A missing Si atom in hafnon (hafnium orthosilicate) (in its lowest form at each charge) was studied in DD-r2SCAN (remark: the supercell may bias an open shell's anisotropy; not checked against measurements), where its algebraically smallest eigenvalue of Pij, the elastic dipole tensor, in the -1 charge state with EF at the valence-band edge (positive if the crystal expands) equals -3.7 eV, its elastic dipole P_mid (intermediate eigenvalue, positive for outward expansion of the crystal), charge -1, EF = VBM equals 6.9 eV and its most positive principal value of the elastic dipole tensor for charge state -1, Fermi level pinned at the VBM (positive for an expansive defect) equals 13.0 eV.
Within r2SCAN, B in an interstitial position in Mo (molybdenum) (in the lowest form on its migration path) (remark: the same calculation in PBEsol missed its lab check) is found to have a minimum principal component of the elastic dipole tensor (positive = expansive) of 11.2 eV, an intermediate eigenvalue of the elastic dipole tensor (positive for lattice expansion) of 11.2 eV and an elastic dipole tensor, max. principal value (> 0 for expansion) of 27.7 eV.
Cr on Si's site in alpha-quartz SiO2 (P3221) (in its lowest form at each charge) was studied in HSE06 (remark: the supercell may bias an open shell's anisotropy; not checked against measurements), where its algebraically smallest eigenvalue of Pij, the elastic dipole tensor, in the +1 charge state with EF at the valence-band edge (positive if the crystal expands) equals -1.1 eV, its elastic dipole P_mid (intermediate eigenvalue, positive for outward expansion of the crystal), charge +1, EF = VBM equals -0.5 eV and its most positive principal value of the elastic dipole tensor for charge state +1, Fermi level pinned at the VBM (positive for an expansive defect) equals 1.3 eV.
Within PBEsol, F in an interstitial position in m-hafnium dioxide (in the lowest form on its migration path) (remark: not checked against measurements) is found to have an algebraically smallest eigenvalue of Pij, the elastic dipole tensor, in the -1 charge state with EF at the valence-band edge (positive if the crystal expands) of 1.3 eV, an elastic dipole P_mid (intermediate eigenvalue, positive for outward expansion of the crystal), charge -1, EF = VBM of 5.7 eV and a most positive principal value of the elastic dipole tensor for charge state -1, Fermi level pinned at the VBM (positive for an expansive defect) of 8.2 eV.
Within r2SCAN, Al on Si's site next to interstitial O in diamond cubic Si (Fd-3m) (in its lowest form at each charge) is found to have an algebraically smallest eigenvalue of Pij, the elastic dipole tensor, in the -1 charge state with EF at the valence-band edge (positive if the crystal expands) of 5.5 eV, an elastic dipole P_mid (intermediate eigenvalue, positive for outward expansion of the crystal), charge -1, EF = VBM of 5.7 eV and a most positive principal value of the elastic dipole tensor for charge state -1, Fermi level pinned at the VBM (positive for an expansive defect) of 18.0 eV.
Within r2SCAN, a pair made of H in an interstitial position and a N-on-O substitution in rutile stannic oxide (P4_2/mnm) (in its lowest form at each charge) (remark: not checked against measurements) is found to have a P_min (q = 0), lowest principal value of the elastic dipole tensor Pij (P > 0 for expansion) of 2.9 eV, an intermediate eigenvalue of the elastic dipole tensor in charge state 0 (positive for lattice expansion) of 4.1 eV and a largest principal value of the elastic dipole tensor in charge state 0 (positive for lattice expansion) of 6.8 eV.
F on O's site next to N on O's site in bixbyite In2O3 (Ia-3) (in its lowest form at each charge) was studied in HSE06 (remark: the supercell may bias an open shell's anisotropy; not checked against measurements), where its algebraically smallest eigenvalue of Pij, the elastic dipole tensor, in the +1 charge state with EF at the valence-band edge (positive if the crystal expands) equals 3.1 eV, its elastic dipole P_mid (intermediate eigenvalue, positive for outward expansion of the crystal), charge +1, EF = VBM equals 4.1 eV and its most positive principal value of the elastic dipole tensor for charge state +1, Fermi level pinned at the VBM (positive for an expansive defect) equals 8.2 eV.
Within HSE06, a pair made of a missing Ga atom and a Ca-on-Ga substitution in GaN (gallium(III) nitride) (in the lowest form on its migration path) (remark: the pair may not be bound; a rival form or path lies close; not checked against measurements) is found to have an algebraically smallest eigenvalue of Pij, the elastic dipole tensor, in the -4 charge state with EF at the valence-band edge (positive if the crystal expands) of 19.3 eV, an elastic dipole P_mid (intermediate eigenvalue, positive for outward expansion of the crystal), charge -4, EF = VBM of 20.5 eV and a most positive principal value of the elastic dipole tensor for charge state -4, Fermi level pinned at the VBM (positive for an expansive defect) of 24.8 eV.
A pair made of a F-on-C substitution and a B-on-C substitution in 4H-silicon carbide (in its lowest form at each charge) was studied in DD-r2SCAN (remark: not checked against measurements), where its P_min (q = 0), lowest principal value of the elastic dipole tensor Pij (P > 0 for expansion) equals -2.7 eV, its intermediate eigenvalue of the elastic dipole tensor in charge state 0 (positive for lattice expansion) equals 14.7 eV and its largest principal value of the elastic dipole tensor in charge state 0 (positive for lattice expansion) equals 27.1 eV.
Al on C's site next to interstitial H in C (Fd-3m) (in its lowest form at each charge) was studied in DD-r2SCAN, where its P_min (q = 0), lowest principal value of the elastic dipole tensor Pij (P > 0 for expansion) equals 25.6 eV, its intermediate eigenvalue of the elastic dipole tensor in charge state 0 (positive for lattice expansion) equals 40.2 eV and its largest principal value of the elastic dipole tensor in charge state 0 (positive for lattice expansion) equals 42.0 eV.
N on O's site next to a vacancy of Ga in beta-Ga2O3 (C2/m) (in its lowest form at each charge) was studied in r2SCAN (remark: the supercell may bias an open shell's anisotropy; not checked against measurements), where its algebraically smallest eigenvalue of Pij, the elastic dipole tensor, in the +3 charge state with EF at the valence-band edge (positive if the crystal expands) equals -6.0 eV, its elastic dipole P_mid (intermediate eigenvalue, positive for outward expansion of the crystal), charge +3, EF = VBM equals -3.2 eV and its most positive principal value of the elastic dipole tensor for charge state +3, Fermi level pinned at the VBM (positive for an expansive defect) equals 5.2 eV.
Within RPBE, a Fe-on-Al substitution in L12 scandium trialuminide (remark: not checked against measurements) is found to have a minimum principal component of the elastic dipole tensor (positive = expansive) of -2.3 eV, an intermediate eigenvalue of the elastic dipole tensor (positive for lattice expansion) of -2.3 eV and an elastic dipole tensor, max. principal value (> 0 for expansion) of -1.4 eV.
Vanadium at a substitutional site in alpha-cobalt was studied in RPBE (remark: this method missed its lab check), where its minimum principal component of the elastic dipole tensor (positive = expansive) equals 0.6 eV, its intermediate eigenvalue of the elastic dipole tensor (positive for lattice expansion) equals 1.6 eV and its elastic dipole tensor, max. principal value (> 0 for expansion) equals 1.6 eV.
Within HSE06, interstitial O in beta-Si3N4 (P63/m) (in its lowest form at each charge) (remark: a doubtful state; not checked against measurements) is found to have an algebraically smallest eigenvalue of Pij, the elastic dipole tensor, in the -2 charge state with EF at the valence-band edge (positive if the crystal expands) of -1.4 eV, an elastic dipole P_mid (intermediate eigenvalue, positive for outward expansion of the crystal), charge -2, EF = VBM of 3.2 eV and a most positive principal value of the elastic dipole tensor for charge state -2, Fermi level pinned at the VBM (positive for an expansive defect) of 16.0 eV.
Hg on Al's site in wurtzite AlN (P63mc) (in its lowest form at each charge) was studied in r2SCAN (remark: not checked against measurements), where its algebraically smallest eigenvalue of Pij, the elastic dipole tensor, in the -1 charge state with EF at the valence-band edge (positive if the crystal expands) equals 10.6 eV, its elastic dipole P_mid (intermediate eigenvalue, positive for outward expansion of the crystal), charge -1, EF = VBM equals 18.3 eV and its most positive principal value of the elastic dipole tensor for charge state -1, Fermi level pinned at the VBM (positive for an expansive defect) equals 18.3 eV.
A B-on-Ge substitution in alpha-quartz germanium oxide (P3_121) (in its lowest form at each charge) was studied in r2SCAN (remark: the supercell may bias an open shell's anisotropy; not checked against measurements), where its P_min (q = 0), lowest principal value of the elastic dipole tensor Pij (P > 0 for expansion) equals -5.8 eV, its intermediate eigenvalue of the elastic dipole tensor in charge state 0 (positive for lattice expansion) equals -3.2 eV and its largest principal value of the elastic dipole tensor in charge state 0 (positive for lattice expansion) equals 1.0 eV.
W on Hf's site next to a vacancy of Hf in HfZrO4 (Pc) (an ordered alloy, in its lowest form at each charge) was studied in DD-r2SCAN (remark: not checked against measurements), where its algebraically smallest eigenvalue of Pij, the elastic dipole tensor, in the -2 charge state with EF at the valence-band edge (positive if the crystal expands) equals 0.5 eV, its elastic dipole P_mid (intermediate eigenvalue, positive for outward expansion of the crystal), charge -2, EF = VBM equals 6.7 eV and its most positive principal value of the elastic dipole tensor for charge state -2, Fermi level pinned at the VBM (positive for an expansive defect) equals 7.8 eV.
A missing Y atom in cubic yttrium(III) oxide (Ia-3) (in its lowest form at each charge) was studied in r2SCAN (remark: not checked against measurements), where its algebraically smallest eigenvalue of Pij, the elastic dipole tensor, in the -3 charge state with EF at the valence-band edge (positive if the crystal expands) equals 8.9 eV, its elastic dipole P_mid (intermediate eigenvalue, positive for outward expansion of the crystal), charge -3, EF = VBM equals 8.9 eV and its most positive principal value of the elastic dipole tensor for charge state -3, Fermi level pinned at the VBM (positive for an expansive defect) equals 20.0 eV.
Within DD-r2SCAN, B on Be's site in wurtzite BeO (P63mc) (in its lowest form at each charge) (remark: not checked against measurements) is found to have an algebraically smallest eigenvalue of Pij, the elastic dipole tensor, in the -1 charge state with EF at the valence-band edge (positive if the crystal expands) of 1.4 eV, an elastic dipole P_mid (intermediate eigenvalue, positive for outward expansion of the crystal), charge -1, EF = VBM of 4.8 eV and a most positive principal value of the elastic dipole tensor for charge state -1, Fermi level pinned at the VBM (positive for an expansive defect) of 17.6 eV.
Within r2SCAN, a pair made of H in an interstitial position and C at a substitutional site in Ge (germanium) (in its lowest form at each charge) is found to have a P_min (q = 0), lowest principal value of the elastic dipole tensor Pij (P > 0 for expansion) of -9.5 eV, an intermediate eigenvalue of the elastic dipole tensor in charge state 0 (positive for lattice expansion) of -9.5 eV and a largest principal value of the elastic dipole tensor in charge state 0 (positive for lattice expansion) of 5.5 eV.
Within r2SCAN, a pair made of H in an interstitial position and a missing Zr atom in zircon (ZrSiO4) (in its lowest form at each charge) (remark: not checked against measurements) is found to have an algebraically smallest eigenvalue of Pij, the elastic dipole tensor, in the -3 charge state with EF at the valence-band edge (positive if the crystal expands) of 8.9 eV, an elastic dipole P_mid (intermediate eigenvalue, positive for outward expansion of the crystal), charge -3, EF = VBM of 10.9 eV and a most positive principal value of the elastic dipole tensor for charge state -3, Fermi level pinned at the VBM (positive for an expansive defect) of 20.7 eV.
Within DD-r2SCAN, an oxygen divacancy in α-aluminium oxide (R-3c) (in its lowest form at each charge) (remark: not checked against measurements) is found to have an algebraically smallest eigenvalue of Pij, the elastic dipole tensor, in the +2 charge state with EF at the valence-band edge (positive if the crystal expands) of -4.5 eV, an elastic dipole P_mid (intermediate eigenvalue, positive for outward expansion of the crystal), charge +2, EF = VBM of 1.6 eV and a most positive principal value of the elastic dipole tensor for charge state +2, Fermi level pinned at the VBM (positive for an expansive defect) of 16.5 eV.
Within r2SCAN, a pair made of a missing Ni atom and a Zr-on-Ni substitution in MnP-type nickel monosilicide (Pnma) (in the lowest form on its migration path) (remark: a rival form or path lies close; not checked against measurements) is found to have a minimum principal component of the elastic dipole tensor (positive = expansive) of 2.6 eV, an intermediate eigenvalue of the elastic dipole tensor (positive for lattice expansion) of 6.9 eV and an elastic dipole tensor, max. principal value (> 0 for expansion) of 15.8 eV.
Zr on Cu's site in theta-CuAl2 (I4/mcm) was studied in RPBE (remark: not checked against measurements), where its minimum principal component of the elastic dipole tensor (positive = expansive) equals 2.1 eV, its intermediate eigenvalue of the elastic dipole tensor (positive for lattice expansion) equals 11.6 eV and its elastic dipole tensor, max. principal value (> 0 for expansion) equals 20.6 eV.